Calculated properties

Calculations on the gas-phase ion-pair formation e⁻ + SiEt(NMe2) → SiEt⁻ + NMe2⁺ (rearranged) + e⁻ with PBE0-D3(BJ)//ωB97X-D3(BJ) (remark: not checked against measurements) yield a thermodynamic threshold (T = 0 K) of 8.77 eV.